TaB (tantalum monoboride) in Fm-3m | the RPA on formation and cohesion (on r2SCAN's orbitals) | RPA formation energy: -0.68 eV per atom | RPA cohesive energy: 7.51 eV per atom